According to LDA, SnS2O8 (space group #12) has a volume of 11.6 Å³/atom.
At the SevenNet-l3i5 (machine-learned potential) level, AgCu2SbTe4 (space group #121) shows a shear modulus (VRH average) of 10.93 GPa, an isotropic Young's modulus in the Voigt–Reuss–Hill (VRH) scheme of 30.24 GPa, a C11 of 50.36 GPa, a C12 of 38.20 GPa, a C13 of 38.88 GPa and a C33 of 56.77 GPa.
According to PBEsol, the aluminum molybdenum oxide Al6MoO12 (space group #148) (remark: doubtful) has a hole effective mass (harmonic mean over directions) of 0.992 mₑ.
According to rev-vdW-DF2, LaFCl2 (space group #160) (pressurized to 8 GPa) has a volume of 19.8 Å³/atom.